{"formula": "cubic CaAlF6", "sg": "Fm-3m", "case": "uniaxially strained by +1.5% along [111]", "xc": "DFT-PBEsol", "lowest optical-branch frequency at the BZ center (negative for an imaginary mode) [cm-1]": 46.65}
{"formula": "cubic NaCaBi", "sg": "F-43m", "xc": "DFT-PBEsol", "lowest optical-branch frequency at the BZ center (negative for an imaginary mode) [cm-1]": 139.1, "double refraction (n_e − n_o)": 0.000}
{"formula": "orthorhombic MoW3", "sg": "Immm", "case": "-2% biaxial strain parallel to (010)", "xc": "EAM (force field)", "lowest optical-branch frequency at the BZ center (negative for an imaginary mode) [cm-1]": 140.6}
{"formula": "trigonal Sc3Te2Se", "sg": "P-3m1", "case": "uniaxially strained by -3% along [0001]", "xc": "DFT-HSE06", "lowest optical-branch frequency at the BZ center (negative for an imaginary mode) [cm-1]": 99.43}
{"formula": "chalcopyrite CdSnAs2", "xc": "DFT-r2SCAN", "lowest optical-branch frequency at the BZ center (negative for an imaginary mode) [cm-1]": 44.46}
{"formula": "Ga6P2As3Sb", "sg": "P-4m2", "case": "+3% biaxial strain in the (001) plane, other dimensions held", "xc": "DFT-HSE06", "lowest optical-branch frequency at the BZ center (negative for an imaginary mode) [cm-1]": 53.15}
{"formula": "Si5C", "sg": "P-6m2", "case": "-3% uniaxial strain along [1-100]", "xc": "DFT-r2SCAN", "lowest optical-branch frequency at the BZ center (negative for an imaginary mode) [cm-1]": 73.55}
{"formula": "monoclinic Na2MgZrSe4", "sg": "P2/m", "case": "+1% biaxial strain parallel to (010)", "xc": "DFT-PBEsol", "lowest optical-branch frequency at the BZ center (negative for an imaginary mode) [cm-1]": 46.95}